Calculated properties

Task: estimate the DFT-PBE result for 2H delafossite silver aluminate (+3% (0001) biaxial strain).
Answer: theoretical minimum direct energy gap 2.756 eV

Task: estimate the PET-OMAD-S (machine-learned potential) result for AgY2Ge2 [P4/mbm] (-1% (100) biaxial strain).
Answer: mean atomic volume 21 Å3/atom

Task: estimate the LAK result for LaAlO3 [P3m1] (on the lattice of LaScO3).
Answer: theoretical minimum direct energy gap 2.689 eV
When unstrained LaAlO3 (perovskite, R-3c) is measured, the band gap is 5.6 eV.

Task: estimate the GW (G₀W₀@PBE) result for ordered Sn0.5Ge0.5S [Pmc2_1] (constrained to the PbGeS2 lattice).
Answer: theoretical electronic band gap 1.4 eV